DFT results

formula, symmetry, system, functional, remark, result
"Cu (100), bare", -, "reaction aniline → C6H6N* + H* (by C-H scission), cell footprint 1.01 nm²", RPBE//r2SCAN+rVV10, not checked against measurements, "ΔE, separated reactants → adsorbed products 1.10 eV"
Ti(NH₂)₃ + NH₂ dissociation channel of the isolated Ti(NH₂)₄ molecule, -, -, ωB97M-V//ωB97X-D3(BJ), not checked against measurements, bond dissociation energy D_0 3.52 eV
hydroxylated (0001) surface of α-Al₂O₃ at a bridging OH coverage of 15.3 nm⁻², -, "band of the O-H stretch of OH bonded to two Al (the lower in wavenumber of 2 such; 4 modes per cell) at the reacting site before the step O-H* + MoOCl4 → O-MoOCl3* + HCl, cell covering 1.4 square nanometres", GGA-PBEsol, -, mean length of the bonds involved in the stretch 0.973 Å
Cu2Al3, P-3m1, "Cu on Al's site, the 1a Al site", PBEsol + dilute-defect thermodynamics, not checked against measurements, effective E_f of the defect in stoichiometric material at low T 0.25 eV